Simulation summary

* Ni3Zn2Al8 (Cmmm): DFT-r2SCAN CIE 1976 lightness 78, redness (a*) -3, CIELAB b* -2, CIELAB chroma C* 3
* Ag3Pt3Te8 (R-3m): r2SCAN+rVV10 CIE 1976 lightness 73, redness (a*) -1, CIELAB b* 3, CIELAB chroma C* 3
* Nb2BeGe (P21/m): DFT-r2SCAN CIE 1976 lightness 76, redness (a*) 0.00, CIELAB b* 3, CIELAB chroma C* 3
* Ca2Rh2In3 (C2/m): DFT-r2SCAN CIE 1976 lightness 76, redness (a*) 4, CIELAB b* 3, CIELAB chroma C* 5
* Mn3FeN (Pm-3m): DFT-r2SCAN CIE 1976 lightness 75, redness (a*) 2, CIELAB b* 1, CIELAB chroma C* 2
* Ta2Ni2Ga (Cmmm): DFT-r2SCAN CIE 1976 lightness 78, redness (a*) 1, CIELAB b* 3, CIELAB chroma C* 3
* Sr3GaAlSn2 (Imm2): DFT-r2SCAN CIE 1976 lightness 73, redness (a*) -2, CIELAB b* -3, CIELAB chroma C* 3
* Ru2SnSi (P4/mmm): DFT-r2SCAN CIE 1976 lightness 76, redness (a*) -2, CIELAB b* 2, CIELAB chroma C* 3
* La3NiGa3Sn2 (P-62m): DFT-r2SCAN CIE 1976 lightness 78, redness (a*) 5, CIELAB b* -2, CIELAB chroma C* 6
* LaGa2Ge2 (I4/mmm): DFT-r2SCAN CIE 1976 lightness 84, redness (a*) 1, CIELAB b* 0.00, CIELAB chroma C* 1
* Pt3Cd2Ga (R-3m): DFT-r2SCAN CIE 1976 lightness 81, redness (a*) -2, CIELAB b* 6, CIELAB chroma C* 6
* La2RuPd (Amm2): DFT-r2SCAN CIE 1976 lightness 77, redness (a*) 2, CIELAB b* 3, CIELAB chroma C* 4
* SrCaZn4 (F-43m): DFT-r2SCAN CIE 1976 lightness 87, redness (a*) 6, CIELAB b* 2, CIELAB chroma C* 6
* In8GaSn6 (R-3): DFT-r2SCAN CIE 1976 lightness 93, redness (a*) 0.00, CIELAB b* 0.00, CIELAB chroma C* 0.00
* Pd8Al2Sn (Immm): DFT-r2SCAN CIE 1976 lightness 84, redness (a*) -1, CIELAB b* 3, CIELAB chroma C* 4
* La3RhPd2InSn2 (Amm2): DFT-r2SCAN CIE 1976 lightness 75, redness (a*) 0.00, CIELAB b* 2, CIELAB chroma C* 2
* TiRhP (Pnma): DFT-r2SCAN CIE 1976 lightness 78, redness (a*) -1, CIELAB b* 1, CIELAB chroma C* 1
* Ca3Cu2Zn2Bi4 (P-3m1): r2SCAN+rVV10 CIE 1976 lightness 79, redness (a*) 0.00, CIELAB b* 1, CIELAB chroma C* 1
* Pd6TeSe (Amm2): DFT-r2SCAN CIE 1976 lightness 77, redness (a*) 2, CIELAB b* 0.00, CIELAB chroma C* 2
* MgIrZnSi (P63mc): DFT-r2SCAN CIE 1976 lightness 73, redness (a*) 3, CIELAB b* -4, CIELAB chroma C* 5
* TaNbMn (I4mm): DFT-r2SCAN CIE 1976 lightness 83, redness (a*) -1, CIELAB b* 0.00, CIELAB chroma C* 1
* Nb2Ni3Ru3 (Pmmm): DFT-r2SCAN CIE 1976 lightness 85, redness (a*) -1, CIELAB b* 1, CIELAB chroma C* 1
* Na6Au2Ga (R-3m): DFT-r2SCAN CIE 1976 lightness 71, redness (a*) 12, CIELAB b* -12, CIELAB chroma C* 17
* Y3Rh7Pt2 (R-3m): DFT-r2SCAN CIE 1976 lightness 83, redness (a*) 1, CIELAB b* 3, CIELAB chroma C* 3